| formula | symmetry | theory | interband ε_2 at 3 eV | interband ε_2 at 5 eV |
|---|---|---|---|---|
| Fe3Co4Ir | #123 | DFT-r2SCAN | 21 | 5.6 |
| Zn5Ga4 | #139 | DFT-r2SCAN | 7.8 | 1.5 |